HfW2O8 (space group P-3m1), +1.6% biaxial strain parallel to (0001) / r2SCAN+D3(BJ) (remark: doubtful: it relaxed to a cell whose proportions differ from the given one's by over 8%) / strain energy per atom: 2.855 meV atom⁻¹ / average in-plane normal stress (+ tensile, − compressive): 1.736 GPa
CdGaSbS (space group R3m), -0.8% biaxial strain in the (11-20) plane / DFT (r2SCAN) / mean atomic volume: 26.9 Å³/atom
KAg3TiSe4 (space group P-43m) / PBEsol+SOC / m_e*: 0.42 mₑ
SrPb5Te6 (space group C2/m) / hybrid DFT (HSE06) / mean atomic volume: 35.2 Å³/atom
TaMo4 (space group I4/m), +1.2% biaxial strain parallel to (001) / hybrid DFT (HSE06) / average DOS within approximately ±0.2 eV of the Fermi level: 0.383 states/eV per atom / strain energy per atom: 7.911 meV atom⁻¹ / average in-plane normal stress (+ tensile, − compressive): 6.553 GPa
ordered Sc2P0.5As0.5Bi (space group P2/m) / PET-OMat-S (machine-learned potential) / formation energy: -1.02 eV/atom
CdInGaSnAs4 (space group I-4) / DFT-PBEsol / polycrystalline transverse sound velocity: 2.244 km s⁻¹ / elastic Debye temperature θ_D: 249.8 K
ordered Zr0.5Ti1.5Pd (space group Amm2) / hybrid DFT (HSE06) / bulk modulus B_0: 145 GPa
Ti3MnFe2 (space group P4/mmm), P = 4 GPa / PET-OMat-S (machine-learned potential) (remark: without LO-TO splitting) / highest Γ-point phonon frequency: 370 cm-1
TiGa (space group Amm2) / DFT (r2SCAN) / calculated band gap E_g: 0.00 eV
IrPdCuGa (space group F-43m), -1% biaxial strain parallel to (001) / hybrid DFT (HSE06) / calculated band gap E_g: 0.00 eV
TiTaNb2N4 (space group P4mm), fixed HfTaNb2N4 cell / DFT (r2SCAN) / calculated band gap E_g: 0.00 eV
NaTaO3 (space group Cmmm) / HSE03 / calculated band gap E_g: 3.53 eV [experiment: NaTaO3 (perovskite): band gap = 4.0 eV (undoped photocatalyst)]
YLiS2 (space group P2/m) / PET-OMAD-S (machine-learned potential) / lowest Γ-point phonon frequency excluding acoustic modes (imaginary reported as negative): 93.08 cm-1
Ti2VB6 (space group P6/mmm) / DFT (r2SCAN) / 300 K lattice-scattering resistivity in the basal plane: 7.160 μΩ·cm / c-axis ρ_e-ph at 300 K: 7.018 μΩ·cm / total EPC strength λ: 0.244 / electron mean free path at 300 K: 14.97 nm
Sn3S4Se2 (space group C2/m) / r2SCAN+D3(BJ) / lowest Γ-point phonon frequency excluding acoustic modes (imaginary reported as negative): 52.20 cm-1
ordered BeSiP0.5Sb1.5 (space group C2) / rVV10 / hole eff. mass (directional harmonic avg.): 0.220 mₑ
MnPd5 (space group Cmmm) / hybrid DFT (HSE06) / mean atomic volume: 15.0 Å³/atom
MgCu2ZnGa2 (space group P-3m1) / DFT (LDA) / mean atomic volume: 14.2 Å³/atom
Mn2Bi (space group P4/nmm) / DFT (r2SCAN) (remark: not the ground state; doubtful) / Hill shear modulus: 27.81 GPa / E_VRH: 70.66 GPa / elastic stiffness coefficient c11: 92.00 GPa / elastic stiffness coefficient c12: 43.57 GPa / elastic stiffness coefficient c13: 26.79 GPa / elastic stiffness coefficient c33: 85.91 GPa
MgHg3RhNi (space group C2/m) / optB88-vdW / mean atomic volume: 21.0 Å³/atom
BaTiSe3 (space group P4mm) / MACE-MPA-0 (machine-learned potential) / lowest Γ-point phonon frequency excluding acoustic modes (imaginary reported as negative): -42.73 cm-1
InGa3N3Sb (space group P3m1) / DFT (r2SCAN) / average DOS within approximately ±0.2 eV of the Fermi level: 0.135 states/eV per atom
MnPt2Ga (space group P4/mmm) / DFT (r2SCAN) (remark: not the ground state; without LO-TO splitting) / highest Γ-point phonon frequency: 224 cm-1